DFT results

Task: estimate the r2SCAN meta-GGA result for Ba2PtZn2 (space group C2/m).
Answer: Ba 5d PDOS at E_F (states/eV/Ba atom) 0.78, Pt 5d PDOS at E_F (states/eV/Pt atom) 0.13 and Zn 3d PDOS at E_F (states/eV/Zn atom) 0.005

Q: What does r2SCAN+rVV10 give for FrYSe2 (space group R-3m)?
A: The V/N is 33 Å³/atom.